Simulation summary

We ran ωB97M-V/C-PCM//B3LYP-D4 with no outer waters and a literature proton hydration energy on the dissociation of C<sub>10</sub>H<sub>16</sub>N<sub>2</sub>O<sub>8</sub> into H⁺ and C<sub>10</sub>H<sub>15</sub>N<sub>2</sub>O<sub>8</sub>⁻ in aqueous solution (ligand, in any protonation state: ethylenediaminetetraacetate) (remark: the same calculation in ωB97M-V/SMD missed its lab check) and found that its acid dissociation exponent at 25 °C is 3.5.